First-principles data

compound & method & remark & calculated band gap energy by the Tauc method [eV] \\
\hline
a-As22Ge15Se39Te24 & r2SCAN with HSE06's shift & a learned potential made the glass; this method failed a lab check: Tauc gap, between like materials & 1.07 \\